Li2S3Si (Cmc21, no. 36) was studied in r²SCAN, where its atomic volume equals 20 Å^3/atom.
CaLi2Zn4 (I4/mmm, no. 139) (partner: MgO(001), face: (0 0 1)) was studied in r²SCAN, where its Wad on MgO(001) (r2SCAN) equals 0.44 J/m^2.
Au3Pd7 (C2/m, no. 12) was studied in r²SCAN (remark: the magnetic order is undecided), where its net spin moment equals 0.1 μB/atom.
the Rh2Ge/BAs(001) interface was studied in r2SCAN with HSE06 band edges (remark: this method failed a lab check: a barrier's change between two contacts on one III–V crystal; this method failed a lab check: a barrier's change between two nitrides or other such compounds on Si or Ge), where its n-type Schottky barrier height equals 1.53 eV and its p-type Schottky barrier height equals 0.233 eV.
Within r²SCAN, full-Heusler Co2FeGe is found to have a calculated density of 8.83 g cm⁻³, a formation energy with respect to competing phases of -23 meV atom⁻¹, an energy of cohesion of 4.69 eV per atom and a total density of states (TDOS) at EF of 0.15 per eV per atom.
hexagonal Nb5N6(0001)/hexagonal Ru(0001) was studied in r2SCAN+rVV10, where its ideal work of separation (W_sep) equals 2.69 J/m^2, its shortest interatomic distance across the interface equals 2.48 angstrom and its contact potential difference Φ(film) − Φ(substrate) equals -1.72 eV.
Within r2SCAN+rVV10, Sn(100) on a KBr(001) substrate (remark: this method failed a lab check: a work of adhesion's change between two substrates) is found to have a separation work of 0.260 J/m^2, a min(W_sep, 2γ_metal) of 0.262 J/m^2 and a θc of 124 °.
rhombohedral Bi2Te2S(0001)/rhombohedral Sb2Te2Se(0001) was studied in r2SCAN+rVV10 with HSE06 band edges, where its VBM of the film relative to the substrate equals -0.532 eV and its CBM of the film relative to the substrate equals -0.505 eV.